{"compound": "monoclinic O6PbTi2", "space_group": "C2/m, No. 12", "system": "neutral vacant O site", "method": "r2SCAN meta-GGA", "ΔM_tot per vacancy [μB]": 0.00}
{"compound": "Ta5Be2As", "space_group": "I4/mcm", "method": "r2SCAN meta-GGA", "bulk modulus B [GPa]": 210}
{"compound": "monoclinic Na3Sb3Sn", "space_group": "Cm, No. 8", "method": "RPBE", "remark": "+1.24 eV on another face", "DFT-RPBE adsorption energy of atomic hydrogen minus that of OH [eV]": 0.77}
{"compound": "orthorhombic ordered Hg0.75Cd0.25Se", "space_group": "Pmn21, No. 31", "method": "HSE06 hybrid DFT", "calculated band-gap energy [eV]": 0.3}
{"compound": "cubic F48Gd7V8Y", "space_group": "Fm-3m, No. 225", "method": "r2SCAN+U", "formation enthalpy [eV per atom]": -3.7}
{"compound": "tetragonal CeIrNSi", "space_group": "P4/nmm, No. 129", "method": "r2SCAN meta-GGA", "maximum magnetic moment on an individual atom [μB]": 0.81, "saturation magnetic polarisation Js [T]": 0.00, "abs((N_↑ − N_↓)/(N_↑ + N_↓)) at EF [%]": 0.00, "FM stabilisation energy against the most favourable competing order [meV per magnetic atom]": -8}
{"compound": "orthorhombic Al9Ca3Pd2", "space_group": "Immm, No. 71", "method": "r2SCAN+rVV10", "theoretical density [g/cm3]": 3.57, "energy of cohesion [eV per atom]": 4.01, "total DOS at the Fermi energy [per eV per atom]": 0.322}
{"compound": "hexagonal La2Ni2Te", "space_group": "P-6m2, No. 187", "method": "r2SCAN+rVV10", "net magnetization [Bohr magnetons per atom]": 0.0}
{"compound": "tetragonal SiTe4Zn2", "space_group": "I-42m, No. 121", "system": "neutral vacant Zn site", "method": "r2SCAN meta-GGA", "ΔM_tot per vacancy [μB]": 1.98}
{"compound": "B3 beryllium telluride", "method": "r2SCAN, without spin-orbit coupling, at 300 K", "conduction-band density of states effective mass [mₑ]": 1.07, "m*_DOS,h [mₑ]": 1.40}
{"compound": "monoclinic SScSe2", "space_group": "P21/m, No. 11", "system": "(001) surface plane", "method": "RPBE", "DFT-RPBE adsorption energy E_ads of H [eV]": 0.42}
{"compound": "tetragonal BeCdSe2", "space_group": "I-42d, No. 122", "method": "the study of doping limits (r2SCAN+rVV10, against HSE06's band edges)", "p-type doping limit relative to the valence band maximum [eV]": -0.43, "n-type pinning energy below the CBM [eV]": 0.26}
{"compound": "MgNbFe4", "space_group": "F-43m", "method": "r2SCAN meta-GGA", "net magnetization [Bohr magnetons per atom]": 1.2}
{"compound": "forsterite (magnesium orthosilicate)", "system": "(010) surface plane", "method": "r2SCAN meta-GGA", "ionization potential (semilocal DFT) [eV]": 7.04, "electron affinity at the semilocal level [eV]": 1.38}
{"compound": "orthorhombic Pt3Ta", "space_group": "Pmmn, No. 59", "system": "(021) surface plane", "method": "r2SCAN+rVV10", "surface energy γ [J/m²]": 2.6}
{"compound": "rhombohedral tetraphosphorus nonaoxide", "space_group": "R-3c, No. 167", "system": "(01-12) surface plane", "method": "r2SCAN+rVV10", "surface energy γ [J/m²]": 0.2}
{"compound": "double perovskite Ba2NbO6Sc", "space_group": "Fm-3m, No. 225", "system": "ion: O, by: vacancy, directions: 3", "method": "a search for hops corrected in HSE06 (with a learned potential, which alone relaxed some or all structures)", "O vacancy migration barrier for 3D diffusion (HSE06) [eV]": 1.04}
{"compound": "Ca2Ge7O16", "space_group": "P-4b2", "method": "PBE0", "formation enthalpy [eV per atom]": -2.0}
{"compound": "tetragonal LaMgSn2", "space_group": "I-42m, No. 121", "system": "compare: mixture", "method": "RPBE", "V_RPBE [Å³ per atom]": 28.47, "RPBE formation energy [eV per atom]": -0.543}
{"compound": "orthorhombic Mg3MoN4", "space_group": "Pmn21, No. 31", "method": "derived from a search for surface states (r2SCAN)", "remark": "may differ on a face or cut of like energy", "fraction of the bulk semilocal band gap retained at the surface [%]": 86}
{"compound": "La2TeI2", "space_group": "R-3m", "system": "(0001) surface", "method": "r2SCAN+rVV10", "surface energy γ [J/m²]": 0.1}
{"compound": "skutterudite rhodium triantimonide", "method": "r2SCAN meta-GGA", "theoretical density [g/cm3]": 7.71, "decomposition energy (negative if stable) [meV/atom]": -65, "energy of cohesion [eV per atom]": 3.71, "total DOS at the Fermi energy [per eV per atom]": 0.00, "observed": "density 7.9 g/cm³ (skutterudite, 298 K, X-ray density)"}
{"compound": "trigonal O15Sr5Ta4", "space_group": "P-3m1, No. 164", "method": "HSE06 hybrid DFT", "calculated smallest direct gap [eV]": 4.51, "observed": "band gap 4.75 eV (hexagonal, powder)"}
{"compound": "Dy2MgSe4 spinel", "method": "r2SCAN meta-GGA", "remark": "4f moments left out", "net magnetization [Bohr magnetons per atom]": 0.0}